- RbK2NiF6 in I4/m, no. 87: DFT-r2SCAN net magnetic moment μ 0.1 μB/atom
- CaNi2B2O6 in I-42m: PBE+U net magnetic moment μ 0.0 μB/atom
- NiZrTa2O8 in P2, no. 3: PBE+U net magnetic moment μ 0.2 μB/atom
- Ba4MnFeO6 in Cc, no. 9: PBE+U net magnetic moment μ 0.1 μB/atom
- Cu3V2Sb4 in P63/mmc: DFT-PBE net magnetic moment μ 0.0 μB/atom
- elpasolite K2NaFeF6: DFT-PBE net magnetic moment μ 0.5 μB/atom
- MnS in P63/mmc, no. 194: MS2 (remark: not the ground state) net magnetic moment μ 2.3 μB/atom
- Cr2SbTe in P-6m2, no. 187, (0001) in-plane biaxial strain of -1.2%: AM05 net magnetic moment μ 1.5 μB/atom